compound & symmetry & case & method & volume of the crystal at 1900 K, by ab initio dynamics [Å³ per atom] \\
\hline
orthorhombic CaHfO3 & Pnma & temperature: 1900, phases: crystal & r²SCAN & 13.58 \\